{"formula": "In2EuSiGe", "sg": "P4mm", "case": "1 + 1 superlattice", "xc": "DFT (PBEsol)", "magnetization M [Bohr magnetons per atom]": 1.4}